Computed values

Formula	Space group	Case	Method	Electronic DOS in a window of about ±0.4 eV centered on the Fermi energy [states/eV per atom]
La₆In₂CO	Fm3̄m	Zn-on-In substitution (Zn_In), 1 in 8	PBEsol	0.644